First-principles data

GGA-PBEsol gives Hf2VN3 in P-3m1 (remark: doubtful) a ρ_calc of 11.90 g/cc, a ⟨dNN⟩ of 2.168 Å, an a-axis length of 3.121 Å, a unit cell dimension c of 7.440 Å and an average V-site bond length (6 nearest neighbors) of 2.128 Å.